Calculations on CaAl2Si2 (calcium aluminum silicide) [P-3m1, no. 164] with DFT (r2SCAN) yield a density of 2.37 g/cm³, an energy above competing phases of -69 meV/atom, a cohesive energy of 4.08 eV/atom and a states at Fermi level of 0.09 per eV per atom. With DFT (r2SCAN), we obtain for ScOsSi (scandium osmium silicide) [P4/nmm, no. 129] a density of 8.35 g/cm³, an energy above competing phases of 167 meV/atom, a cohesive energy of 6.29 eV/atom and a states at Fermi level of 0.62 per eV per atom. With r2SCAN+rVV10, we obtain for Tl2Cd3Br8 (thallium cadmium bromide) [R-3m, no. 166] a density of 5.32 g/cm³, an energy above competing phases of 47 meV/atom and a cohesive energy of 2.57 eV/atom. When Be3N2 (Ia-3) is measured, the density is 2.71 g/cm³ (α, cubic, theoretical). Calculations on Be3N2 (triberyllium dinitride) [Ia-3, no. 206] with DFT (r2SCAN) yield a density of 2.74 g/cm³, an energy above competing phases of -1212 meV/atom and a cohesive energy of 5.41 eV/atom. Calculations on Cd2Ta2O7 (cadmium pyrotantalate) [Fd-3m, no. 227] with r2SCAN+rVV10 yield a density of 8.35 g/cm³, an energy above competing phases of -22 meV/atom and a cohesive energy of 6.11 eV/atom. Calculations on Ca3Sb2 (tricalcium diantimonide) [Pnma, no. 62] with r2SCAN+rVV10 yield a density of 3.77 g/cm³, an energy above competing phases of 28 meV/atom and a cohesive energy of 3.64 eV/atom. With DFT (r2SCAN), we obtain for ScIr3B2 (scandium iridium boride) [P6/mmm, no. 191] a density of 13.85 g/cm³, an energy above competing phases of 60 meV/atom, a cohesive energy of 6.96 eV/atom and a states at Fermi level of 0.14 per eV per atom. Calculations on ZrNi4As2 (zirconium nickel arsenide) [P4_2/mnm, no. 136] with DFT (r2SCAN) yield a density of 8.58 g/cm³, an energy above competing phases of -15 meV/atom, a cohesive energy of 4.86 eV/atom and a states at Fermi level of 0.74 per eV per atom. Calculations on SnF3 [R-3] with r2SCAN+rVV10 yield a density of 4.62 g/cm³, an energy above competing phases of 37 meV/atom and a cohesive energy of 4.14 eV/atom. Experiment gives Eu3O4Br (orthorhombic) a density of 6.8 g/cm³. With DFT (r2SCAN), we obtain for Eu3O4Br [P4/mmm, no. 123] a density of 6.94 g/cm³ and a cohesive energy of 5.31 eV/atom. Calculations on SrY4Pt4Au intermetallic [Cmcm, no. 63] with r2SCAN+rVV10 yield a density of 10.21 g/cm³, an energy above competing phases of 44 meV/atom, a cohesive energy of 5.93 eV/atom and a states at Fermi level of 0.69 per eV per atom. Calculations on SrAl3 intermetallic [Cmcm, no. 63] with DFT (r2SCAN) yield a density of 2.92 g/cm³, an energy above competing phases of 11 meV/atom, a cohesive energy of 3.41 eV/atom and a states at Fermi level of 0.34 per eV per atom. With vdW-DF-cx, we obtain for CsRbI [R3m] a density of 2.75 g/cm³, an energy above competing phases of 102 meV/atom and a states at Fermi level of 0.39 per eV per atom. Calculations on Ba2Y2Cu13 intermetallic [R-3m, no. 166] with DFT (r2SCAN) yield a density of 5.90 g/cm³, an energy above competing phases of 45 meV/atom, a cohesive energy of 3.80 eV/atom and a states at Fermi level of 0.54 per eV per atom. Calculations on TbTh2Al7 intermetallic [Cmmm, no. 65] with DFT (r2SCAN) yield a density of 6.28 g/cm³ and a states at Fermi level of 0.578 per eV per atom. With r2SCAN+rVV10, we obtain for MgSnI4 (magnesium tin iodide) [P3m1, no. 156] a density of 4.86 g/cm³ and a cohesive energy of 2.67 eV/atom. With r2SCAN+rVV10, we obtain for Nb2O3Br4 [C2] a density of 4.26 g/cm³, an energy above competing phases of 21 meV/atom and a cohesive energy of 5.02 eV/atom. Calculations on LaIrInSnGe [P4/nmm, no. 129] with DFT (r2SCAN) yield a density of 9.02 g/cm³, an energy above competing phases of 43 meV/atom, a cohesive energy of 4.78 eV/atom and a states at Fermi level of 0.29 per eV per atom. Calculations on Ruddlesden–Popper NaYTiO4 [P-42_1m, no. 113] with DFT (r2SCAN) yield a density of 4.25 g/cm³, an energy above competing phases of 16 meV/atom and a cohesive energy of 6.30 eV/atom. With r2SCAN+rVV10, we obtain for CsCeTe4 [P4/nbm] a density of 5.63 g/cm³, an energy above competing phases of 3 meV/atom and a cohesive energy of 3.68 eV/atom. With DFT (r2SCAN), we obtain for PtAlSi (platinum aluminum silicide) [F-43m, no. 216] a density of 8.52 g/cm³, an energy above competing phases of -30 meV/atom, a cohesive energy of 5.44 eV/atom and a states at Fermi level of 0.30 per eV per atom. With vdW-DF-cx, we obtain for Tl2WSe4 [C222] a density of 7.38 g/cm³ and an energy above competing phases of 147 meV/atom. With DFT (r2SCAN), we obtain for Ca3Si4 (calcium silicide) [P2_1/m, no. 11] a density of 2.44 g/cm³, an energy above competing phases of 18 meV/atom, a cohesive energy of 4.08 eV/atom and a states at Fermi level of 0.29 per eV per atom. When CuSe (P63/mmc) is measured, the cohesive energy is 603 kJ/mol (heats of formation). When CuSe (klockmannite, P63/mmc) is measured, the density is 5.99 g/cm³ (natural mineral). Calculations on CuSe (cupric selenide) [P-3m1, no. 164] with DFT (r2SCAN) yield a density of 5.77 g/cm³, an energy above competing phases of 54 meV/atom, a cohesive energy of 3.35 eV/atom and a states at Fermi level of 0.75 per eV per atom. With DFT-PBE, we obtain for YMgIn intermetallic [P-62m, no. 189] a density of 4.92 g/cm³, an energy above competing phases of -88 meV/atom, a cohesive energy of 3.09 eV/atom and a states at Fermi level of 0.16 per eV per atom. With DFT (r2SCAN), we obtain for LaLu2Cu3Si3 [P-6m2] a density of 7.57 g/cm³, a cohesive energy of 4.93 eV/atom and a states at Fermi level of 0.317 per eV per atom. With DFT (r2SCAN), we obtain for ThTcRuP2 (thorium technetium ruthenium phosphide) [Pnma, no. 62] a density of 9.16 g/cm³, an energy above competing phases of 69 meV/atom, a cohesive energy of 6.05 eV/atom and a states at Fermi level of 0.61 per eV per atom. With DFT (r2SCAN), we obtain for LuRh2B2C [I4/mmm, no. 139] a density of 9.55 g/cm³, an energy above competing phases of 47 meV/atom, a cohesive energy of 6.48 eV/atom and a states at Fermi level of 0.32 per eV per atom. Calculations on MgSc2S4 [Fd-3m] with DFT (r2SCAN) yield a density of 2.66 g/cm³, an energy above competing phases of -14 meV/atom and a cohesive energy of 5.15 eV/atom. Calculations on MgScAlO4 (magnesium scandium aluminum oxide) [P2/m, no. 10] with DFT-PBE yield a density of 3.45 g/cm³, an energy above competing phases of 31 meV/atom and a cohesive energy of 6.17 eV/atom. With DFT-PBE, we obtain for YAuSi [P63mc] a density of 8.37 g/cm³, an energy above competing phases of -71 meV/atom, a cohesive energy of 4.78 eV/atom and a states at Fermi level of 0.45 per eV per atom. Calculations on Ca4Cu3P3 (calcium copper phosphide) [R3m, no. 160] with DFT (r2SCAN) yield a density of 3.51 g/cm³, an energy above competing phases of 75 meV/atom, a cohesive energy of 3.92 eV/atom and a states at Fermi level of 0.22 per eV per atom.